DFT results

Hg in Cmmm; r2SCAN; optical reflectivity R at 450 nm: 64 %; optical reflectivity R at 550 nm: 56 %; optical reflectivity R at 633 nm: 43 %; optical reflectivity R at 650 nm: 39 %
AlBa2Bi2 in Ibam; r2SCAN+rVV10; optical reflectivity R at 450 nm: 42 %; optical reflectivity R at 550 nm: 36 %; optical reflectivity R at 633 nm: 37 %; optical reflectivity R at 650 nm: 37 %
La2PtSn4 in Amm2; r2SCAN; optical reflectivity R at 450 nm: 46 %; optical reflectivity R at 550 nm: 51 %; optical reflectivity R at 633 nm: 53 %; optical reflectivity R at 650 nm: 53 %
BaInSn4 in Immm; r2SCAN; optical reflectivity R at 450 nm: 68 %; optical reflectivity R at 550 nm: 68 %; optical reflectivity R at 633 nm: 69 %; optical reflectivity R at 650 nm: 69 %
BaCu2Zn in R-3m; r2SCAN; optical reflectivity R at 450 nm: 54 %; optical reflectivity R at 550 nm: 61 %; optical reflectivity R at 633 nm: 65 %; optical reflectivity R at 650 nm: 64 %
IrPt3Rh4 in C2/m; r2SCAN; optical reflectivity R at 450 nm: 76 %; optical reflectivity R at 550 nm: 79 %; optical reflectivity R at 633 nm: 81 %; optical reflectivity R at 650 nm: 81 %
CuNb5 in Cmmm; r2SCAN; optical reflectivity R at 450 nm: 57 %; optical reflectivity R at 550 nm: 62 %; optical reflectivity R at 633 nm: 67 %; optical reflectivity R at 650 nm: 68 %
In6PdSb2 in P-62m; r2SCAN+rVV10; optical reflectivity R at 450 nm: 73 %; optical reflectivity R at 550 nm: 74 %; optical reflectivity R at 633 nm: 76 %; optical reflectivity R at 650 nm: 76 %